DFT results

Within HSE03, Ti₂PtAgAl₂ [P-6m2] is found to have a density of states within about 0.2 eV of the Fermi level of 0.638 states/eV per atom.
The (001) face of PtCu₂ [I4₁/amd] (film 11.1 angstroms in thickness) was studied in optB88-vdW, where its density of states within about 0.2 eV of the Fermi level equals 0.454 states/eV per atom.